Simulation summary

gaseous RuH(PF3)3⁻, singlet, anion of: hydridotris(trifluorophosphine)ruthenium / ωB97X-D3(BJ) / distance between Ru and H: 1.663 Å / shortest centre–ligand Ru–P bond distance: 2.119 Å / longest Ru–P distance from the central atom to a ligand: 2.160 Å / minimum bond angle θ(H–Ru–P): 82 deg / largest angle subtended at Ru by H and P: 178 deg / θ$_{min}$(P–Ru–P): 96 deg
gaseous RuH2(PF3)3⁻, doublet, anion of: dihydridotris(trifluorophosphine)ruthenium / ωB97X-D3(BJ) / ruthenium–hydrogen distance (centre to ligand): 1.653 Å / shortest centre–ligand Ru–P bond distance: 2.134 Å / longest Ru–P distance from the central atom to a ligand: 2.171 Å / H-Ru-H bond angle: 81 deg / minimum bond angle θ(H–Ru–P): 86 deg / largest angle subtended at Ru by H and P: 163 deg
gas-phase ligand exchange Ru(C2H5)Cp(CO)2 + Si2H6 → RuHCp(CO)2 + CH3CH2SiH2SiH3 / ωB97X-D3(BJ) / Ru-H distance (new bond, first product): 1.58 Å / Mayer bond order of the new Ru-H bond in the first product: 0.82 / Hirshfeld partial charge on the Ru atom of the first product: 0.26 e / d(Si–C) of the new bond in the second product: 1.88 Å / Si–C Mayer bond order in the second product (new bond): 1.07 / Hirshfeld charge of the reaction-site Si atom in the second product: 0.23 e
exchange reaction RuCl2(CO)3(g) + Si2H6(g) → RuHCl(CO)3(g) + SiH3SiH2Cl(g) / ωB97X-D3(BJ) / Ru-H distance (new bond, first product): 1.54 Å / Mayer bond order of the new Ru-H bond in the first product: 0.92 / Hirshfeld partial charge on the Ru atom of the first product: 0.27 e / d(Si–Cl) of the new bond in the second product: 2.06 Å / Si–Cl Mayer bond order in the second product (new bond): 1.11 / Hirshfeld charge of the reaction-site Si atom in the second product: 0.25 e
gas-phase reaction RuCp2 + SiH(OSiH3)3 → RuHCp + Si(OSiH3)3(cyclo[CHCHCHCHCH]), second reactant: a molecular model of a hydride; surface modeled: silica / ωB97X-D3(BJ) / Ru-H distance (new bond, first product): 1.66 Å / Mayer bond order of the new Ru-H bond in the first product: 0.91 / Hirshfeld partial charge on the Ru atom of the first product: 0.30 e / d(Si–C) of the new bond in the second product: 1.87 Å / Si–C Mayer bond order in the second product (new bond): 0.98 / Hirshfeld charge of the reaction-site Si atom in the second product: 0.56 e
gaseous RuH(CO)⁻, triplet, anion of: carbonylhydridoruthenium / ωB97X-D3(BJ) (remark: a ground state's spin is unsure) / distance between Ru and H: 1.770 Å / distance between Ru and C: 1.836 Å / C–Ru–H angle: 180 deg
gaseous RuHF⁺, quartet, cation of: fluorohydridoruthenium / ωB97X-D3(BJ) / distance between Ru and H: 1.546 Å / distance between Ru and F: 1.775 Å / F–Ru–H angle: 92 deg
gas-phase ligand exchange Ru(CH3)Cp(CO)2 + Si2H6 → RuHCp(CO)2 + CH3SiH2SiH3 / ωB97X-D3(BJ) / Ru-H distance (new bond, first product): 1.58 Å / Mayer bond order of the new Ru-H bond in the first product: 0.82 / Hirshfeld partial charge on the Ru atom of the first product: 0.26 e / d(Si–C) of the new bond in the second product: 1.88 Å / Si–C Mayer bond order in the second product (new bond): 1.11 / Hirshfeld charge of the reaction-site Si atom in the second product: 0.23 e
gaseous RuHI2 / PBE0-D3(BJ) / R(Ru-H), central atom-ligand: 1.555 Å / R(Ru-I), central atom-ligand: 2.527 Å / IAO charge on the central Ru: 0.60 e / Bader partial charge on the Ru centre: 0.66 e
gaseous RuH2Cl⁻, triplet, anion of: chlorodihydridoruthenium / ωB97X-D3(BJ) / ruthenium–hydrogen distance (centre to ligand): 1.608 Å / distance between Ru and Cl: 2.382 Å / minimum bond angle θ(Cl–Ru–H): 142 deg / largest angle subtended at Ru by Cl and H: 143 deg / H-Ru-H bond angle: 74 deg
gas-phase reaction Ru(cyclo[CHCHCHCHN])(EtCp) + SiH(NH2)3 → RuH(cyclo[CHCHCHCHN]) + Si(NH2)3(cyclo[C(CH2CH3)CHCHCHCH]), second reactant: a molecular model of a hydride on nitride; surface modeled: silicon nitride / ωB97X-D3(BJ) / Ru-H distance (new bond, first product): 1.63 Å / Mayer bond order of the new Ru-H bond in the first product: 0.92 / Hirshfeld partial charge on the Ru atom of the first product: 0.33 e / d(Si–C) of the new bond in the second product: 1.92 Å / Si–C Mayer bond order in the second product (new bond): 0.85 / Hirshfeld partial charge q(Si) in the second product: 0.45 e
gas-phase ligand exchange Ru(C2H5)Cp(CO)2 + AlH3 → RuHCp(CO)2 + AlH2(C2H5) / ωB97X-D3(BJ) / Ru-H distance (new bond, first product): 1.58 Å / Mayer bond order of the new Ru-H bond in the first product: 0.82 / Hirshfeld partial charge on the Ru atom of the first product: 0.26 e / d(Al–C) of the new bond in the second product: 1.95 Å / Al–C Mayer bond order in the second product (new bond): 1.03 / Hirshfeld partial charge q(Al) in the second product: 0.51 e
gaseous RuH, name: ruthenium monohydride / ωB97X-D3(BJ) / distance between Ru and H: 1.605 Å
gaseous RuHCl2, name: dichlorohydridoruthenium / ωB97X-D3(BJ) / distance between Ru and H: 1.546 Å / ruthenium–chlorine distance (centre to ligand): 2.210 Å / Cl-Ru-Cl bond angle: 171 deg / Cl–Ru–H angle: 94 deg
gaseous RuH2Cl2, name: dichlorodihydridoruthenium / ωB97X-D3(BJ) / ruthenium–hydrogen distance (centre to ligand): 1.534 Å / ruthenium–chlorine distance (centre to ligand): 2.192 Å / Cl-Ru-Cl bond angle: 167 deg / Cl–Ru–H angle: 95 deg / H-Ru-H bond angle: 84 deg